## In4AsP3 (P-43m)
PET-OMat-S (machine-learned potential) results
empirical Vickers hardness estimate: 4.507 GPa
polycrystalline P-wave velocity: 4.454 km/s
aggregate shear-wave velocity V_S: 2.498 km/s
elastic Debye temperature θ_D: 275.2 K